1. spinel Er2MgSe4, interstitial hydrogen: the study of a defect (r2SCAN+rVV10, against HSE06's band edges) formation energy of H_i⁺ at the VBM 0.48 eV, formation energy of the defect with the Fermi level at mid-gap, under growth conditions that favour it 1.57 eV
2. MgTa2N3 in P63/mcm, interstitial H: r2SCAN, against HSE06's band edges formation energy of H_i⁺ at the VBM 1.77 eV
3. monoclinic N6 Ta3 Y1 in P2_1/m, interstitial hydrogen: r2SCAN, against HSE06's band edges formation energy of H_i⁺ at the VBM -0.46 eV
4. monoclinic Ag2 In2 S1 Se3 in C2, interstitial hydrogen: r2SCAN+rVV10, against HSE06's band edges formation energy of H_i⁺ at the VBM 0.52 eV